Computed values

formula, space group, case, theory, result
Lu1 Os2 Si2, I4/mmm, -, PET-MAD-S 1.6 (machine-learned potential), heat of formation -0.7 eV atom⁻¹
Mg1 O2 Zn1, P-4m2, -, PBE+D3, V/N 12 A^3/atom
Ga3 In1 Se4, Cm, -, PBE+D3(BJ), V/N 26 A^3/atom
InAlNSb, P3m1, "(11-20) surface, 3.9 Å film", WC, E_surf 0.3 J/m2